Calculated properties

| Formula | Symmetry | Case | Theory | Result |
|---|---|---|---|---|
| K₂LiNbO₄ (potassium lithium niobium oxide) | Amm2 | - | r²SCAN, of the electrons alone, at long wavelengths | RI 1.878; n_max − n_min 0.115 |
| LiPbIO₆ | P-31c | temperature: 300 | Boltzmann equation in PET-MAD, on a structure that the potential relaxed and DFT didn't | relative weight of the Wigner coherence term in κ_lat at room temperature (BTE with an ML interatomic potential) 3 %; four-phonon scattering rate normalized to the total rate for heat-carrying phonons at room temperature (BTE with MLP force constants) 3 %; phonon MFP at 50% of cumulative κL at room temperature from the Boltzmann transport equation with an MLIP 59.3 nm |
| HfSnS3 | Pnma | - | r²SCAN+rVV10 | max(⟨me*⟩, ⟨mh*⟩) 0.75 m_0 |
| Li₄Ti₁₁B₆O₁₂ | P321 | - | PBEsol | full-QHA αV/3 at room temperature (PBEsol) 9.2 10⁻⁶/K; absolute ratio of negative- to positive-Grüneisen mode contributions to thermal expansion at room temperature (PBEsol) 0.0 % |